Computed values

BiCdRbF6 (space group P312)
functional: PET-MAD-S 1.6 (machine-learned potential)
G_VRH: 7.85 GPa
VRH Young's modulus: 21.31 GPa
elastic constant C11: 50.04 GPa
elastic constant C12: 37.00 GPa
elastic constant C13: 17.14 GPa
elastic constant C33: 20.90 GPa

BiAuRb2 (space group Cmcm)
functional: r²SCAN
remark: without LO-TO splitting
top zone-centre optical mode: 147 cm^-1

ZrZn6 (space group Fm-3m)
functional: MACE-MPA-0 (machine-learned potential)
V/N: 18.6 A^3/atom

Lu2MgO4 (space group Imma)
functional: BEEF-vdW
V/N: 13.8 A^3/atom